First-principles data

Formula  Space group  Theory  Heat of formation [eV per atom]
Hf4Zr2Ta6O27  Amm2  DFT-HSE06  -3.24
Sn2TeSe  P21/c, monoclinic  r²SCAN+rVV10  -0.37
Mg2Zr3N5  C2/m, monoclinic  r²SCAN+rVV10  -1.75
Y4O4S3  Amm2  DFT-r2SCAN  -3.17